DFT results

With PET-OMAD-S (machine-learned potential), we obtain for SnSiGe2 (space group Fmm2) (+1% biaxial strain in the (001) plane) an energy relative to the unstrained structure of 1.682 meV atom⁻¹ and a mean in-plane stress σ∥ (positive = tensile) of 1.006 GPa.
With PBE+D3(BJ)+SOC, we obtain for zinc-blende InAs (uniaxial strain ε = +2% along [001]) an energy relative to the unstrained structure of 1.615 meV atom⁻¹ and a stress along the uniaxial loading direction (positive for tension) of 0.924 GPa.
Calculations on ReBaO₃ (space group P6₃mc) with DFT (PBEsol) yield an a-axis length of 5.741 angstrom, a length of lattice vector c of 5.358 angstrom, a density of 8.068 g/cm3, an average nearest-neighbor distance ⟨dNN⟩ of 2.156 angstrom, a shortest Re–neighbor distance in the first coordination shell of 2.009 angstrom and a longest Re–neighbour distance in the first coordination sphere of 2.028 angstrom.
With DFT (PBEsol), we obtain for Zn₂MgTe₃ (space group P4̄m2) (under +4.5% shear between [100] and [001]) an orientationally averaged effective hole mass (harmonic average) of 0.276 m_0, an energy relative to the unstrained structure of 4.227 meV atom⁻¹ and a σ_shear of 1.014 GPa.
With GFN1-xTB (tight binding), we obtain for AlB₆N₄As₃ (space group Cm) a mean atomic volume of 9.5 A^3/atom.
With r2SCAN+SOC, we obtain for ordered W₀.₅Mo₀.₅ (space group R3̄m) (at 3 GPa) (remark: doubtful: the k-mesh, or the interpolation on it, may be too coarse) an average DOS within approximately ±0.2 eV of the Fermi level of 0.694 states/eV per atom and an average vF of 6.753 10⁵ m/s.
Calculations on SnMgO₃ (space group R32) (uniaxial strain ε = -1.2% along [112̄0]) with rigid-ion Morse (force field) yield a mean atomic volume of 11.3 A^3/atom.
Calculations on B2 YIn (at the lattice parameters of MgY) with DFT (PBEsol) yield an average DOS within approximately ±0.2 eV of the Fermi level of 0.546 states/eV per atom and an average vF of 4.415 10⁵ m/s.
Calculations on ordered In₀.₂Ga₀.₄Al₀.₄P (space group R3m) with GFN1-xTB (tight binding) yield a min. optical phonon freq. at Γ (imag. as negative) of 42.50 cm⁻¹.
Calculations on ordered Sn₀.₈₇₅Si₀.₁₂₅ (space group P4̄3m) with DFT (PBE) yield a mean atomic volume of 34.2 A^3/atom.
With GW (G₀W₀@PBE), we obtain for Ga4TeSe3 (space group P3m1) (-0.5% uniaxial strain along [0001]) a calculated lowest direct band-gap energy E_dir of 1.099 eV.
Calculations on In₃As₂Sb (space group Pm) with DFT (PBE) (remark: without LO-TO splitting) yield a top zone-centre optical mode of 202 cm⁻¹.
With AM05, we obtain for BaGeO₃ (space group Amm2) a K0 of 67 GPa.
With DFT (PBEsol), we obtain for Re₃LaSi₂ (space group P6/mmm) ((0001) biaxial strain, ε = +2%) (remark: doubtful) an energy relative to the unstrained structure of 13.64 meV atom⁻¹.
With rev-vdW-DF2, we obtain for Mn₂AsCl (space group P4mm) a mean atomic volume of 20.3 A^3/atom.
Calculations on Al₂Cd₃Ge₃C₂ (space group P6̄m2) (at 3 GPa) with PET-OMat-S (machine-learned potential) yield a mean atomic volume of 18.7 A^3/atom.